Simulation summary

Task: estimate the HSE06 result for a V(Ag) center in Ag2In2Se3S [C2, No. 5].
Answer: (0/-1) defect level above the top of the valence band 0.04 eV and (0/-1) defect level below the bottom of the conduction band 1.12 eV

Q: What does HSE06 give for a V(S) center in Na2S2O3 [P2_1/c, No. 14] (reduced coordinates (0.29, 0.1, 0.48), position 4e) (remark: further charges may be stable)?
A: The (+1/0) defect level above the top of the valence band is 0.87 eV, the (+1/0) defect level below the bottom of the conduction band is 4.81 eV, the (0/-2) defect level above the top of the valence band is 4.47 eV and the (0/-2) defect level below the bottom of the conduction band is 1.21 eV.

Q: What does r²SCAN with HSE06 band edges give for a F(O) center in ErMoO4Cl [C2/m, No. 12] (Wyckoff position 8j (0.2, 0.31, 0.15)) (remark: 4f levels left out)?
A: The (+1/0) defect level above the top of the valence band is 2.64 eV and the (+1/0) defect level below the bottom of the conduction band is 1.12 eV.

Q: What does HSE06 give for a Ge(i) center in type-II clathrate Ge [Fd-3m, No. 227] (remark: further charges may be stable)?
A: The (+2/0) defect level above the top of the valence band is 1.18 eV and the (+2/0) defect level below the bottom of the conduction band is 0.24 eV.

Task: estimate the r2SCAN result for the S(N)–Mg(Al) complex in wurtzite AlN.
Answer: (+1/0) defect level above the top of the valence band -0.13 eV

Task: estimate the r²SCAN with HSE06 band edges result for a Si(B) center in AgBS2 [R3c, No. 161].
Answer: (+1/-1) defect level above the top of the valence band 1.09 eV and (+1/-1) defect level below the bottom of the conduction band 1.94 eV

Q: What does HSE06 give for B on Si's site next to N on O's site in α-quartz SiO2 [P3221]?
A: The (+1/0) defect level above the top of the valence band is 2.44 eV, the (+1/0) defect level below the bottom of the conduction band is 5.35 eV, the (0/-1) defect level above the top of the valence band is 3.40 eV, the (0/-1) defect level below the bottom of the conduction band is 4.38 eV, the (-1/-2) defect level above the top of the valence band is 5.74 eV and the (-1/-2) defect level below the bottom of the conduction band is 2.05 eV.

Q: What does r²SCAN with HSE06 band edges give for O on Se's site in Ag5(PO4)Se [P4/nmm]?
A: The (0/-1) defect level above the top of the valence band is 1.22 eV and the (0/-1) defect level below the bottom of the conduction band is 0.13 eV.

Q: What does DD-RSH-CAM give for a Li(Zn) center in Zn2TeS [Cm, No. 8] (crystallographic site 2a located at 0.74, 0, 0.2)?
A: The (0/-1) defect level above the top of the valence band is 0.05 eV and the (0/-1) defect level below the bottom of the conduction band is 2.49 eV.

Q: What does r²SCAN with HSE06 band edges give for a Li(Ca) center in Ca2Sb2O7 [Imma, No. 74] (crystallographic site 4a located at 0, 0, 0) (remark: further charges may be stable)?
A: The (0/-1) defect level above the top of the valence band is 1.23 eV and the (0/-1) defect level below the bottom of the conduction band is 2.56 eV.

Task: estimate the DD-RSH-CAM result for interstitial S in ZrOS [P213].
Answer: (+2/0) defect level above the top of the valence band 0.89 eV, (+2/0) defect level below the bottom of the conduction band 2.95 eV, (0/-2) defect level above the top of the valence band 3.17 eV and (0/-2) defect level below the bottom of the conduction band 0.67 eV

Q: What does r²SCAN with HSE06 band edges give for a H(i) center in huntite-type HoAl3(BO3)4 (remark: further charges may be stable; 4f levels left out)?
A: The (+1/-1) defect level above the top of the valence band is 4.57 eV and the (+1/-1) defect level below the bottom of the conduction band is 2.96 eV.

Q: What does r²SCAN+rVV10 with HSE06 band edges give for a Mg(Cu) center in Cu2Al2Te3S [C2, No. 5]?
A: The (+1/-1) defect level above the top of the valence band is 1.89 eV and the (+1/-1) defect level below the bottom of the conduction band is 0.17 eV.

Q: What does HSE06 give for O on F's site in BaMgF4 [Cmc21] (site 4a at 0 0.48 0.35)?
A: The (+2/+1) defect level above the top of the valence band is 0.32 eV, the (+2/+1) defect level below the bottom of the conduction band is 9.00 eV, the (+1/0) defect level above the top of the valence band is 2.01 eV, the (+1/0) defect level below the bottom of the conduction band is 7.31 eV, the (0/-1) defect level above the top of the valence band is 4.37 eV and the (0/-1) defect level below the bottom of the conduction band is 4.94 eV.

Q: What does HSE06 give for F on Te's site in SnTe [Pnma]?
A: The (+1/0) defect level above the top of the valence band is 0.47 eV and the (+1/0) defect level below the bottom of the conduction band is 0.00 eV.

Q: What does DD-RSH-CAM give for a V(F) center in Mg3(BO3)F3 [P6_3/m, No. 176]?
A: The (+1/0) defect level above the top of the valence band is 7.29 eV, the (+1/0) defect level below the bottom of the conduction band is 3.43 eV, the (0/-1) defect level above the top of the valence band is 8.62 eV and the (0/-1) defect level below the bottom of the conduction band is 2.11 eV.

Q: What does HSE06 give for a Be(B) center in Ba6SrZr(BO3)6 [R-3, No. 148]?
A: The (+1/-1) defect level above the top of the valence band is 1.39 eV and the (+1/-1) defect level below the bottom of the conduction band is 4.49 eV.

Q: What does HSE06 give for a N(Se) center in YScO2Se [P2_1/m, No. 11] (remark: further charges may be stable)?
A: The (+2/+1) defect level above the top of the valence band is 0.33 eV, the (+2/+1) defect level below the bottom of the conduction band is 2.91 eV, the (+1/-1) defect level above the top of the valence band is 1.07 eV and the (+1/-1) defect level below the bottom of the conduction band is 2.18 eV.

Q: What does r²SCAN with HSE06 band edges give for a Si(Ga) center in BaGaSnH [P3m1, No. 156]?
A: The (+1/0) defect level above the top of the valence band is 0.82 eV and the (+1/0) defect level below the bottom of the conduction band is 0.00 eV.

Task: estimate the r2SCAN result for the V(O)–V(Hf) complex in HfO2 [Pca2_1, No. 29] (remark: v_Hf–v_O(-4) may not be converged).
Answer: (-3/-4) defect level above the top of the valence band 4.69 eV

Q: What does HSE06 give for a Sb(Na) center in Na3SbO3 [I-43m, No. 217]?
A: The (-1/-2) defect level above the top of the valence band is 3.74 eV and the (-1/-2) defect level below the bottom of the conduction band is 0.35 eV.

Q: What does r²SCAN with HSE06 band edges give for an O(i) center in Sn3GeO8 [Immm, No. 71]?
A: The (+1/0) defect level above the top of the valence band is 0.80 eV and the (+1/0) defect level below the bottom of the conduction band is 2.07 eV.

Q: What does HSE06 give for the H(i)–Al(Hf) complex in HfZrO4 [Pc, No. 7] (atomically ordered alloy)?
A: The (+1/0) defect level above the top of the valence band is 0.51 eV, the (+1/0) defect level below the bottom of the conduction band is 5.07 eV, the (0/-2) defect level above the top of the valence band is 4.40 eV and the (0/-2) defect level below the bottom of the conduction band is 1.18 eV.

Task: estimate the r²SCAN with HSE06 band edges result for a V(O) center in scheelite-type BaMoO4 [I4_1/a, No. 88] (remark: further charges may be stable).
Answer: (+2/0) defect level above the top of the valence band 3.57 eV, (+2/0) defect level below the bottom of the conduction band 2.01 eV, (0/-1) defect level above the top of the valence band 5.34 eV and (0/-1) defect level below the bottom of the conduction band 0.24 eV

Task: estimate the r²SCAN with HSE06 band edges result for a Fe(Si) center in zinc-blende SiC.
Answer: (+2/+1) defect level above the top of the valence band 0.43 eV, (+2/+1) defect level below the bottom of the conduction band 1.80 eV, (+1/0) defect level above the top of the valence band 1.01 eV, (+1/0) defect level below the bottom of the conduction band 1.22 eV, (0/-1) defect level above the top of the valence band 1.55 eV and (0/-1) defect level below the bottom of the conduction band 0.68 eV

Q: What does PBE0 give for the O(i)–W(In) complex in bixbyite In2O3?
A: The (+3/+1) defect level above the top of the valence band is 1.50 eV.

Q: What does DD-RSH-CAM give for a V(O) center in KTaP2O6(P2O7) [P2_12_12_1, No. 19] (crystallographic site 4a located at 0.1, 0.4, 0.92) (remark: further charges may be stable)?
A: The (+2/0) defect level above the top of the valence band is 4.18 eV and the (+2/0) defect level below the bottom of the conduction band is 3.88 eV.

Task: estimate the DD-RSH-CAM result for N vacancy in Ca4SiN4 [P21/c] (site 4e at 0.4 0.53 0.6) (remark: further charges may be stable).
Answer: (+3/+2) defect level above the top of the valence band 0.63 eV, (+3/+2) defect level below the bottom of the conduction band 2.29 eV, (+2/+1) defect level above the top of the valence band 1.48 eV and (+2/+1) defect level below the bottom of the conduction band 1.45 eV

Task: estimate the r²SCAN with HSE06 band edges result for C on N's site in SrMgP3O2N5 [P21/c] (site 4e at 0.32 0.02 0.7).
Answer: (+1/0) defect level above the top of the valence band 0.68 eV, (+1/0) defect level below the bottom of the conduction band 4.94 eV, (0/-1) defect level above the top of the valence band 2.21 eV and (0/-1) defect level below the bottom of the conduction band 3.40 eV

Task: estimate the HSE06 result for Li on Mg's site in Mg3Al2Si3O12 [Ia-3d] (remark: further charges may be stable).
Answer: (0/-1) defect level above the top of the valence band 0.85 eV and (0/-1) defect level below the bottom of the conduction band 6.21 eV

Task: estimate the HSE06 result for a F(Te) center in Ag2ZnSiTe4 [I-4, No. 82].
Answer: (+1/-1) defect level above the top of the valence band 1.29 eV and (+1/-1) defect level below the bottom of the conduction band 0.27 eV

Q: What does HSE06 give for a C(i) center in WO3 [P2_1/c, No. 14]?
A: The (+4/+3) defect level above the top of the valence band is 2.44 eV and the (+4/+3) defect level below the bottom of the conduction band is 0.64 eV.